Computed values

mBEEF predicts that a neutral vacant Co site (VCo) in a sheet of cobalt(III) chloride (supercell size: 32 atoms, chemical potential limit: Cl-rich) (remark: doubtful: it includes the strain energy of another functional's geometry) has a ΔE_f of 3.78 eV. PET-OMat-S (machine-learned potential) predicts that a neutral Ir-on-Ge antisite (site 1 of 2) in SrLaIr4Ge4 (space group P4/mmm) (30-atom cell, from the pure elements) has a ΔE_f of 0.95 eV. PBEsol gives neutral interstitial H (Hᵢ) in As₅In₆N (space group No. 8) (36-atom supercell, elemental reference states) a ΔE_f of 0.12 eV. r2SCAN+rVV10 gives a neutral vacant Cu site (VCu) (site 2 of 5) in intermetallic SrZrCu₁₀ (space group No. 47) (24-atom supercell, elemental reference states) a ΔE_f of 1.10 eV. r2SCAN gives a neutral Si-on-Li antisite defect (SiLi) in lithium strontium orthosilicate (space group No. 121) (32-atom supercell, elemental reference states) a ΔE_f of 5.57 eV. PBEsol predicts that a neutral vacant Sc site (VSc) (site 2 of 3) in YSc₆N₇ (yttrium scandium nitride) (space group No. 71) (28-atom supercell, elemental reference states) has a ΔE_f of 10.04 eV. r2SCAN+D4 predicts that a neutral vacant Al site (VAl) (site 2 of 3) in Al₃In₂PSb₄ (space group No. 44) (50-atom supercell, elemental reference states) (remark: doubtful: it includes the strain energy of another functional's geometry) has a ΔE_f of 3.25 eV. r2SCAN+rVV10 gives a neutral vacant C site (VC) in CNTi₆ (space group No. 163) (48-atom supercell, elemental reference states) a ΔE_f of 2.18 eV. PBEsol gives a neutral vacant Al site (VAl) in Mg₃CuAl₃Ge₂ (magnesium copper aluminum germanide) (space group No. 157) (27-atom supercell, elemental reference states) a ΔE_f of 0.90 eV. r2SCAN+rVV10 gives a neutral vacant In site (VIn) (site 4 of 4) in As₅In₇Sb₂ (space group No. 119) (28-atom supercell, elemental reference states) (remark: doubtful: it includes the strain energy of another functional's geometry) a ΔE_f of 4.01 eV. r2SCAN+rVV10 gives a neutral Al interstitial in RhCo2Al4 (space group R-3m) (28-atom cell, from the pure elements) a ΔE_f of -1.04 eV. r2SCAN predicts that a neutral Ge-on-Si antisite defect (GeSi) (site 6 of 8) in GeSi₈Sn (space group No. 1) (30-atom supercell, elemental reference states) has a ΔE_f of 0.00 eV. HSE06 gives a neutral vacant Ge site (VGe) in Sr₂Ga₂Ge (strontium gallium germanide) (space group No. 12) (30-atom supercell, elemental reference states) (remark: doubtful: it includes the strain energy of another functional's geometry) a ΔE_f of 2.20 eV. PET-OMat-S (machine-learned potential) predicts that neutral interstitial Mg (Mgᵢ) in MgSeTe₃Zn₃ (space group No. 25) (32-atom supercell, elemental reference states) has a ΔE_f of 0.92 eV. MACE-MPA-0+D3(BJ) (machine-learned potential) predicts that a neutral Sn-on-Cl antisite defect (SnCl) in rubidium tin trichloride (space group No. 148) (30-atom supercell, elemental reference states) has a ΔE_f of 4.43 eV. HSE06 gives a neutral vacant Mg site (VMg) (next to 5 S and 1 Se) in Mg₄Pb₄S₇Se (space group No. 12) (32-atom supercell, elemental reference states) (remark: doubtful: it includes the strain energy of another functional's geometry) a ΔE_f of 4.66 eV. TM predicts that neutral interstitial Hg (Hgᵢ) in CdHg₄Zn₃Te₈ (cadmium mercury zinc telluride) (space group No. 35) (32-atom supercell, elemental reference states) (remark: doubtful: it includes the strain energy of another functional's geometry) has a ΔE_f of 0.99 eV. r2SCAN predicts that a neutral vacant Li site (VLi) in RbLiCdS₂ (rubidium lithium cadmium sulfide) (space group No. 119) (25-atom supercell, elemental reference states) has a ΔE_f of 3.30 eV. AM05 gives a neutral vacant Fr site (VFr) in Fr₂AgF₆ (francium silver fluoride) (space group No. 225) (36-atom supercell, elemental reference states) (remark: doubtful: it includes the strain energy of another functional's geometry) a ΔE_f of 5.14 eV. mBEEF gives a neutral Te-on-Sb antisite defect (TeSb) in Sb₃SnTe₄Y₈ (space group No. 166) (32-atom supercell, elemental reference states) (remark: doubtful: it includes the strain energy of another functional's geometry) a ΔE_f of -0.18 eV. r2SCAN+D3(BJ) gives a neutral vacant Cr site (VCr) in chromium triiodide (space group No. 162) (supercell size: 24 atoms, chemical potential limit: Cr-rich) a ΔE_f of 4.37 eV. PET-OMat-S (machine-learned potential) gives a neutral vacant Zr site (VZr) (next to 4 C and 2 N) in CNNbZr (space group No. 25) (32-atom supercell, elemental reference states) a ΔE_f of 4.82 eV. HSE06 gives a neutral vacant Zr site (VZr) (site 3 of 3) in intermetallic HfZr₃ (space group No. 25) (supercell size: 32 atoms, chemical potential limit: Hf-rich) (remark: doubtful: it includes the strain energy of another functional's geometry) a ΔE_f of 2.70 eV. r2SCAN gives a neutral W-on-V antisite (site 2 of 3) in V5W11 (space group P4/mmm) (32-atom cell, W-rich) a ΔE_f of -0.16 eV. HSE06 gives a neutral Ga-on-Ir antisite in La2Ir3Ga (space group R-3m) (24-atom cell, from the pure elements) (remark: doubtful: it includes the strain energy of another functional's geometry) a ΔE_f of 0.69 eV. HSE06 predicts that a neutral vacant Si site (VSi) (site 5 of 6) in C₆GeSi₆Sn (space group No. 8) (28-atom supercell, elemental reference states) (remark: doubtful: it includes the strain energy of another functional's geometry) has a ΔE_f of 0.77 eV. SevenNet-l3i5 (machine-learned potential) gives a neutral La-on-Ga antisite defect (LaGa) (site 2 of 3) in intermetallic La₂Ir₃AgGa₄ (space group No. 115) (30-atom supercell, elemental reference states) a ΔE_f of 0.55 eV. r2SCAN+D3(BJ) predicts that a neutral vacant F site (VF) (site 2 of 3) in BaTiF₅ (barium titanium fluoride) (space group No. 15) (42-atom supercell, elemental reference states) has a ΔE_f of 6.30 eV. PBEsol gives a neutral Al vacancy in Zr3RhCu2Al3 (space group P31m) (27-atom cell, from the pure elements) a ΔE_f of 3.11 eV. MACE-MPA-0 (machine-learned potential) predicts that a neutral Zr vacancy (site 2 of 3) in Zr5P2S4 (space group R-3m) (33-atom cell, from the pure elements) (remark: doubtful: it includes the strain energy of another functional's geometry) has a ΔE_f of 1.79 eV. HSE06 gives neutral interstitial Ru (Ruᵢ) in SrCaRu₂Ge₂ (strontium calcium ruthenium germanide) (space group No. 99) (24-atom supercell, elemental reference states) (remark: doubtful: it includes the strain energy of another functional's geometry) a ΔE_f of 2.59 eV. r2SCAN predicts that a neutral vacant Ba site (VBa) (site 1 of 2) in As₂Ba₃P (space group No. 189) (36-atom supercell, elemental reference states) has a ΔE_f of 4.13 eV.